[r2SCAN+D4] rhombohedral BiAlO3: minimum energy spacing between the highest and second-highest valence bands near the band edge = 0.27 eV, minimum eigenvalue of the hole effective-mass tensor = 2.36 mₑ, highest hole effective mass in any crystal direction = 2.74 mₑ, splitting between the top two valence bands at the VBM = 0.71 eV